DFT results

Crystal	Space group	System	Functional	Remark	Result
Sr2MnTiO6	Fm-3m	(110) surface, ending in half a plane of O over Sr2MnTiO2, from the bulk band edges	r2SCAN+U	-	ionization potential 6.5 eV
α-Al2O3	-	Hf on the Al site next to Zn on the Al site	PBE0	Hf_Al–Zn_Al(-2) is lower with its parts further apart	binding energy (positive if they attract) (Hf_Al(-1) + Zn_Al(-1) → Hf_Al–Zn_Al(-2)) -0.05 eV
BaSrTa2O7 (barium strontium tantalum oxide)	No. 71	(001) facet, Ba termination above 2 O	r2SCAN	-	surface energy 0.7 J/m2
BeSeO3·H2O	No. 19	Li at an interstitial site	r2SCAN with HSE06 band edges	further charges may be stable	transition level above valence band (+1/0) 3.71 eV; transition level below conduction band (+1/0) 2.87 eV
Sc2(CN2)3	No. 167	Mn on the Sc site	HSE06	-	transition level above valence band (+1/0) 1.02 eV; transition level below conduction band (+1/0) 3.65 eV; transition level above valence band (0/-1) 1.76 eV; transition level below conduction band (0/-1) 2.91 eV
SrCu(OH)4·H2O	No. 13	(10-1) facet, H termination above a half-occupied layer of O and Cu and, on the other side, H termination above a half-occupied layer of O, H, H, SrO, H and 2 O	r2SCAN	-	mean surface energy 0.42 J/m²; empty surface states below conduction bottom 1.00 eV; mean tensile surface stress averaged over directions 0.1 N/m
RbC4N5	No. 14	C vacancy, Wyckoff 4e, x = 0.45, y = 0.74, z = 0.65, equilibrated with the competing phases the compound would decompose into	r2SCAN with HSE06 band edges	-	formation energy with Fermi level at valence band top (charge +1) 0.80 eV; formation energy with Fermi level at valence band top (charge 0) 1.75 eV; formation energy with Fermi level at valence band top (charge -1) 5.79 eV; formation energy with Fermi level at valence band top (charge -2) 11.70 eV
TiO(SO4)	C2/c	(021) surface, ending in half a plane of O over S, 2 O (out of O2S), half a plane of O, O, Ti (out of TiO) and TiO2, from the bulk band edges	HSE06	-	ionization potential 10.1 eV